formula, symmetry, method, result
C6H6CdN10O2S, No. 2, r2SCAN+rVV10, conduction-band effective mass at 10° from the c axis 3.3 m0; electron effective mass at 25° from [1−10] 14 m0; electron effective mass at 19° from [110] 26 m0
EuAl4S7, Pmn21, r²SCAN, electron effective mass along the a axis 0.31 m0; conduction-band effective mass along c 0.94 m0; electron effective mass along b 1.7 m0
TbYNBr3, No. 12, r2SCAN+rVV10, electron effective mass along b 0.78 m0; me* (15° from [100]) 1.5 m0; electron effective mass me* at 15° from the (001) normal 4.1 m0
NaInF3, C2/m, r²SCAN, electron effective mass me* at 7° from the (001) normal 0.50 m0; electron effective mass along b 0.58 m0; me* (7° from [100]) 0.90 m0
LuWO4, No. 13, r2SCAN+U, conduction-band effective mass 7° off the bc-plane normal 2.3 m0; conduction-band effective mass at 7° from the c axis 4.5 m0; electron effective mass along b 7.4 m0
Cs5H3I2, C2/m, r2SCAN+rVV10, electron effective mass along b 0.68 m0; conduction-band effective mass at 3° from the c axis 0.80 m0; conduction-band effective mass 3° off the bc-plane normal 2.3 m0
LiCoTiSe3, No. 11, r²SCAN, electron effective mass along b 0.57 m0; electron effective mass along the a axis 2.5 m0; conduction-band effective mass normal to the (001) plane 6.0 m0
Cs2Pa3IrO12, No. 12, r²SCAN, electron effective mass along b 2.9 m0; electron effective mass along the a axis 3.7 m0
Sr2GdNbO6, No. 14, r²SCAN, electron effective mass along b 0.78 m0; me* (3° from [100]) 0.91 m0; electron effective mass me* at 3° from the (001) normal 1.1 m0
KSbI4, C2/m, r2SCAN+rVV10, electron effective mass along b 0.25 m0; electron effective mass at 3° from [10−1] 8.0 m0; electron effective mass at 24° from [101] 14 m0
AlCrUO6, No. 163, r2SCAN+U, conduction-band effective mass along c 43 m0
SrYCuSe3, No. 62, r²SCAN, electron effective mass along b 0.35 m0; conduction-band effective mass along c 0.96 m0; electron effective mass along the a axis 1.0 m0
Ba3U2NpO9, No. 12, r2SCAN+U, electron effective mass at 6° from [10−1] 26 m0; electron effective mass at 13° from [101] 38 m0; electron effective mass along b 38 m0
CaCuV2O7, No. 13, r²SCAN, conduction-band effective mass along c 7.1 m0; electron effective mass along b 28 m0
CaTi(BO3)2, No. 148, r²SCAN, conduction-band effective mass parallel to the ab plane 5.5 m0; conduction-band effective mass along c 19 m0
Rb2MgH2F2, I4/mmm, r²SCAN, conduction-band effective mass parallel to the ab plane 0.53 m0; conduction-band effective mass along c 0.46 m0
K2Au(IO3)5, No. 36, r²SCAN, electron effective mass along the a axis 4.2 m0; electron effective mass along b 4.6 m0; conduction-band effective mass along c 12 m0
CaBiCrO5, No. 14, r2SCAN+U, electron effective mass along b 4.2 m0; electron effective mass at 2° from [101] 9.1 m0; electron effective mass at 18° from [10−1] 16 m0
MgInVO4, P41, r2SCAN+U, conduction-band effective mass parallel to the ab plane 42 m0; conduction-band effective mass along c 17 m0
Li2MnV(PO4)2, No. 11, r2SCAN+U, electron effective mass along b 0.58 m0; electron effective mass me* at 7° from the (001) normal 0.59 m0; me* (7° from [100]) 0.67 m0
Fr2KMnF6, No. 139, r2SCAN+U, conduction-band effective mass parallel to the ab plane 4.5 m0
MnSnO(PO4), P-1, r2SCAN+U, electron effective mass me* (11° off the b-axis) 0.44 m0; electron effective mass at 22° from [10−1] 1.5 m0; conduction-band effective mass 15° off the bc-plane normal 4.6 m0
Ag2NpBr5, No. 1, r2SCAN+rVV10, me* (2° from [100]) 5.6 m0
C16H22O10Pb2, No. 2, r2SCAN+rVV10, electron effective mass at 10° from [110] 1.8 m0; electron effective mass at 10° from [1−1−1] 2.4 m0; electron effective mass at 15° from [1−11] 5.7 m0
Ag2P2O7, No. 15, r²SCAN, electron effective mass at 23° from [101] 1.9 m0; electron effective mass at 3° from [10−1] 4.2 m0; electron effective mass along b 12 m0
Tl2CaTa2O7, No. 12, r2SCAN+rVV10, electron effective mass along the a axis 0.32 m0; electron effective mass along b 0.32 m0
trigonal Mg3Bi2, -, r2SCAN+rVV10, conduction-band effective mass parallel to the ab plane 0.20 m0; conduction-band effective mass along c 0.15 m0
CsCO2N4, No. 2, r²SCAN, conduction-band effective mass at 3° from the c axis 26 m0
Rb2PtAs2S6, P-3, r2SCAN+rVV10, conduction-band effective mass parallel to the ab plane 0.75 m0; conduction-band effective mass along c 21 m0
Rb3ScTa2O8, No. 164, r²SCAN, conduction-band effective mass parallel to the ab plane 0.99 m0; conduction-band effective mass along c 4.2 m0
K2Cu2HgBr6, No. 12, r2SCAN+rVV10, electron effective mass along b 0.26 m0; conduction-band effective mass normal to the (001) plane 0.40 m0; electron effective mass along the a axis 1.3 m0
BaV8O21, No. 2, r²SCAN, electron effective mass along the a axis 0.63 m0; me* (⊥ ac) 5.1 m0